Pb4Se3S in Pm-3m / r²SCAN / longitudinal speed of sound in a polycrystal 3.412 km/s / transverse speed of sound in a polycrystal 1.931 km/s / elastic Debye temperature 208.7 K
PdNiSi in F-43m / PBEsol / energy of formation -0.19 eV/atom